## K$_{2}$Ce(BO$_{3}$)$_{2}$ (R$\bar{3}$m)
r2SCAN results
closest approach in energy of the next band to the lowest conduction band in the vicinity of the CBM: 0.17 eV
smallest separation ΔE$_{min}$ to the next band for near-edge hole states: 0.34 eV

## MgMoTe$_{2}$Cl$_{2}$ (P3m1)
r2SCAN results
closest approach in energy of the next band to the lowest conduction band in the vicinity of the CBM: 0.87 eV
smallest separation ΔE$_{min}$ to the next band for near-edge hole states: 1.70 eV
r²SCAN mean in-plane hole mass: 0.75 m_0

## CsBa$_{2}$Nb$_{3}$O$_{10}$ (P4/mmm)
r2SCAN results
closest approach in energy of the next band to the lowest conduction band in the vicinity of the CBM: 0.52 eV
smallest separation ΔE$_{min}$ to the next band for near-edge hole states: 0.00 eV

## GeBrCl$_{4}$ (P$\bar{3}$)
r2SCAN results
closest approach in energy of the next band to the lowest conduction band in the vicinity of the CBM: 2.07 eV
smallest separation ΔE$_{min}$ to the next band for near-edge hole states: 0.00 eV
r2SCAN limited electron DOS effective mass: 1.74 m_0

## Cs2AgGeCl5 (C2/m)
r2SCAN results
closest approach in energy of the next band to the lowest conduction band in the vicinity of the CBM: 0.72 eV
smallest separation ΔE$_{min}$ to the next band for near-edge hole states: 0.01 eV
abs(E$_{c}$↑ − E$_{c}$↓): 0.00 eV
depth of the highest opposite-spin valence state below the valence band maximum: 0.00 eV

## Li$_{11}$BiO$_{7}$ (C2/c)
r2SCAN results
closest approach in energy of the next band to the lowest conduction band in the vicinity of the CBM: 0.13 eV
smallest separation ΔE$_{min}$ to the next band for near-edge hole states: 0.00 eV
abs(E$_{c}$↑ − E$_{c}$↓): 0.00 eV
depth of the highest opposite-spin valence state below the valence band maximum: 0.00 eV

## ZnIn$_{2}$ZrS$_{5}$ (P3m1)
r²SCAN+rVV10 results
closest approach in energy of the next band to the lowest conduction band in the vicinity of the CBM: 1.56 eV
smallest separation ΔE$_{min}$ to the next band for near-edge hole states: 0.00 eV
mean effective mass m* of the heavier charge carrier: 0.99 m_0
contrast in directionality between electrons and holes: 1.0

## Si$_{5}$H$_{4}$ (Imma)
r²SCAN+rVV10 results
closest approach in energy of the next band to the lowest conduction band in the vicinity of the CBM: 0.37 eV
smallest separation ΔE$_{min}$ to the next band for near-edge hole states: 0.26 eV
abs(E$_{c}$↑ − E$_{c}$↓): 0.00 eV
depth of the highest opposite-spin valence state below the valence band maximum: 0.00 eV

## CaSi$_{2}$H$_{4}$I$_{2}$ (P3m1)
r2SCAN results
closest approach in energy of the next band to the lowest conduction band in the vicinity of the CBM: 1.51 eV
smallest separation ΔE$_{min}$ to the next band for near-edge hole states: 0.00 eV
r²SCAN mean in-plane hole mass: 0.37 m_0

## LiBiO$_{2}$ (Ibam)
r2SCAN results
closest approach in energy of the next band to the lowest conduction band in the vicinity of the CBM: 0.00 eV
smallest separation ΔE$_{min}$ to the next band for near-edge hole states: 0.20 eV

## Ca$_{2}$GaSeBr$_{5}$ (P3m1)
r²SCAN+rVV10 results
closest approach in energy of the next band to the lowest conduction band in the vicinity of the CBM: 3.19 eV
smallest separation ΔE$_{min}$ to the next band for near-edge hole states: 0.00 eV
average in-plane m$_{e}$*: 0.17 m_0

## CsSb2I5Cl2 (Fmm2)
r²SCAN+rVV10 results
closest approach in energy of the next band to the lowest conduction band in the vicinity of the CBM: 0.04 eV
smallest separation ΔE$_{min}$ to the next band for near-edge hole states: 0.06 eV
mean effective mass m* of the heavier charge carrier: 0.27 m_0